DFT results

Sc5Se4S in I4/m, Cl substituting for Se, 1 in 12; DFT-LDA; N(E) within ~0.4 eV of EF 0.568 states/eV per atom
Rh2ZnIn5 in P42/m, neutral In-on-Zn antisite, 32-atom cell; GGA-PBEsol; N(E) within ~0.4 eV of EF 0.328 states/eV per atom
AlCNb2 MAX phase, Cd substituting for Al (Cd_Al), 1 in 8; GGA-PBEsol; N(E) within ~0.4 eV of EF 0.383 states/eV per atom
Mo6Nb5Ta in C2/m, #12, Mn substituting for Nb (Mn_Nb) (site 3 of 3), 1 in 10; HSE; N(E) within ~0.4 eV of EF 0.528 states/eV per atom
θ-tantalum mononitride, Rh substituting for Ta (Rh_Ta), 1 in 18; r²SCAN; N(E) within ~0.4 eV of EF 0.086 states/eV per atom
CaSn2Y in P4/mmm, #123, Ge substituting for Sn (Ge_Sn), 1 in 16; WC; N(E) within ~0.4 eV of EF 0.599 states/eV per atom
L12 NbRh3, Ta substituting for Rh (Ta_Rh), 3.7% Ta; GGA-PBEsol; N(E) within ~0.4 eV of EF 0.633 states/eV per atom
CoHf3Rh2 in P4/mmm, #123; HISS (remark: doubtful: a missing or small moment may come from starting with too little spin, or none); N(E) within ~0.4 eV of EF 0.622 states/eV per atom
HfN3Zr2 in P-6m2, #187, neutral Zr vacancy (V_Zr) (site 3 of 3), 48-atom cell; HISS; N(E) within ~0.4 eV of EF 0.198 states/eV per atom
SrMgPd2Ga in I-4m2, Zn substituting for Ga, 1 in 5; GGA-PBEsol; N(E) within ~0.4 eV of EF 0.437 states/eV per atom
Sc2GaSn3 in I41/amd; GGA-PBEsol; N(E) within ~0.4 eV of EF 0.484 states/eV per atom; G_VRH 47.88 GPa; Young's modulus (Voigt–Reuss–Hill average) 118.1 GPa; elastic stiffness coefficient c11 129.9 GPa; elastic stiffness coefficient c12 72.96 GPa; elastic stiffness coefficient c13 33.98 GPa
Ta2WMoSe8 in P-6m2; r²SCAN; N(E) within ~0.4 eV of EF 0.353 states/eV per atom
LaFe in P63/mmc, neutral Fe vacancy (site 1 of 2), 32-atom cell; r²SCAN; N(E) within ~0.4 eV of EF 0.947 states/eV per atom; spin polarization near the Fermi level -17.57 %; total spin magnetic moment of the cell 19.64 μB; largest on-site spin moment 2.136 μB
Ga2YZn6 in P4/mmm, #123, neutral Y vacancy (V_Y), 36-atom cell; optPBE-vdW (remark: doubtful); N(E) within ~0.4 eV of EF 0.273 states/eV per atom
CdS4Yb2 in I4_1/amd, #141, neutral Cd vacancy (V_Cd), 28-atom cell; HSE; N(E) within ~0.4 eV of EF 0.668 states/eV per atom
GeTe in C2/m; DFT-LDA; N(E) within ~0.4 eV of EF 0.319 states/eV per atom
FeTa in Pm-3m, #221, vanadium substituting for Ta, 1 in 16; TM; N(E) within ~0.4 eV of EF 0.791 states/eV per atom; spin polarization near the Fermi level 60.52 %; total spin magnetic moment of the cell 14.92 μB; largest on-site spin moment 1.246 μB
Pd5ScTe in P4/mmm, #123, Br substituting for Te (Br_Te), 1 in 4; r²SCAN; N(E) within ~0.4 eV of EF 0.382 states/eV per atom
CoSi3Zr3 in C2/m, #12, Hf substituting for Zr (Hf_Zr) (7-fold site), 1 in 18; HSE; N(E) within ~0.4 eV of EF 0.373 states/eV per atom
Ir2ZnGa in P4/mmm; vdW-DF3-opt2; N(E) within ~0.4 eV of EF 0.289 states/eV per atom
AsSc4Se3 in I4/mmm, #139, P substituting for As (P_As), 1 in 4; HSE12; N(E) within ~0.4 eV of EF 0.312 states/eV per atom
In2Pt3 in P6_3/mmc, #194, Re substituting for Pt (Re_Pt), 1 in 24; v2-sregTM; N(E) within ~0.4 eV of EF 0.318 states/eV per atom
CrN6W5 in P3m1, #156, neutral W vacancy (V_W) (site 5 of 5), 48-atom cell; DFT-LDA; N(E) within ~0.4 eV of EF 0.607 states/eV per atom; spin polarization near the Fermi level 5.32 %; largest on-site spin moment 1.499 μB
BiGeTe3 in P2_1/m, #11, Si substituting for Bi (Si_Bi), 25% Si; r²SCAN; N(E) within ~0.4 eV of EF 0.456 states/eV per atom
Al4Co2TaTi in Pmm2, #25, neutral Co on the Ta site (Co_Ta), 32-atom cell; GGA-PBEsol; N(E) within ~0.4 eV of EF 0.588 states/eV per atom
tetragonal IrV, Mo substituting for Ir (Mo_Ir), 1 in 16; r2SCAN+SOC; N(E) within ~0.4 eV of EF 0.927 states/eV per atom
Hf3S5Se5Ta2 in P3m1, #156, neutral Hf vacancy (V_Hf) (next to 3 S and 3 Se), 45-atom cell; OFR2; N(E) within ~0.4 eV of EF 0.372 states/eV per atom
CuPt8Y3 in P1, #1; MS-B86bl; N(E) within ~0.4 eV of EF 0.568 states/eV per atom
NbW3S2Se6 in Imm2; optB88-vdW; N(E) within ~0.4 eV of EF 0.352 states/eV per atom
RhCo6Ni2Al3 in Fmmm, neutral Rh-on-Co antisite (next to 4 Al, 4 Co, 2 Ni and 2 Rh), 36-atom cell; r²SCAN (remark: doubtful: the cells may differ in a second way, such as a distortion that only some of them made, so their differences needn't come from the stated change); N(E) within ~0.4 eV of EF 0.703 states/eV per atom; spin polarization near the Fermi level -51.79 %
S8Zr5 in R-3m, #166, Te substituting for S (Te_S) (4-fold site), 1 in 32; DFT-LDA (remark: doubtful: the cells may differ in a second way, such as a distortion that only some of them made, so their differences needn't come from the stated change); N(E) within ~0.4 eV of EF 0.406 states/eV per atom
C5Ge3Si6Sn2 in Pm, #6, neutral Si vacancy (V_Si) (site 6 of 6), 32-atom cell; HSE; N(E) within ~0.4 eV of EF 0.104 states/eV per atom